Task: estimate the DFT-PBE result for LiSi2 [P-3m1, #164] (remark: without LO-TO splitting).
Answer: highest Γ-point phonon frequency 478 1/cm

Q: What does DFT-PBEsol give for Rb2PdBr4 [P4/mmm, #123] (remark: without LO-TO splitting)?
A: The highest Γ-point phonon frequency is 255 1/cm.

Task: estimate the DFT-PBEsol result for Au2BiGaO4 [P-3m1, #164] (remark: without LO-TO splitting).
Answer: highest Γ-point phonon frequency 644 1/cm

Task: estimate the DFT-PBEsol result for RuNi [P4/mmm, #123] (under +3% shear between [001] and [100]) (remark: without LO-TO splitting).
Answer: highest Γ-point phonon frequency 251 1/cm